harmonic transition-state theory on r²SCAN+rVV10//rev-vdW-DF2 run on reaction Ta((CH3)3CN)(N(CH3)2)(NH)* → Ta((CH3)3CN)(N(CH3)2)N* + H* on N-terminated ε-TaN(10-11) (remark: the same calculation in rev-vdW-DF2 missed its lab check on barriers) finished: lg(k_fwd/s⁻¹) at 200 °C = 2.7, lg(k_fwd/s⁻¹) at 300 °C = 4.4, lg(k_fwd/s⁻¹) at 400 °C = 5.5, 300 °C reverse rate constant per site at unit coverages, log10(k/s⁻¹) = -0.9